Simulation summary

Compound & Symmetry & Theory & Calculated band gap [eV] \\
\hline
HfSnZrSe5Te & Cm & SOGGA & 0.00 \\
tetragonal Ga$_2$LaGe$_2$ & I4/mmm, tetragonal & HISS & 0.00 \\